Computed values

r2SCAN ΔSCF on r2SCAN+rVV10 geometries gives an O atom (bonded to O, and to Hf of the surface) of intact adsorbed O3 on fluorinated monoclinic HfO2(-111) surface (18.3 F/nm²) (coverage = 0.76/nm2) (remark: not checked against measurements; the surface is metastable, as it has a lower form) an O 1s XPS shift, initial-state part (ref. O bonded to O in O3 gas) of 1.73 eV.

r2SCAN ΔSCF on r2SCAN+rVV10 geometries gives an O atom (bonded to C, and to 2 La of the surface) of intact adsorbed HCOOH on bare hexagonal La2O3(0001) (coverage 0.83 per nm²) (remark: not checked against measurements; at best metastable, as a reacted form is lower; a bond of the surface opens) an initial-state contribution to the O 1s core-level shift relative to O bonded to C in gas-phase HCOOH of -1.40 eV.